Task: estimate the LDA result for NaCl-type SmTe (explicit 4f valence electrons).
Answer: spin moment of Sm 5.71 μB

Task: estimate the HSE06 result for alpha-Sm (space group #166) (remark: 4f moments left out).
Answer: spin moment of Sm 0.28 μB
Experiment gives it an ordered moment of 0.1 μB (rhombohedral, for Sm).

Task: estimate the r2SCAN0 result for NaCl-type SmS (explicit 4f valence electrons).
Answer: spin moment of Sm 5.89 μB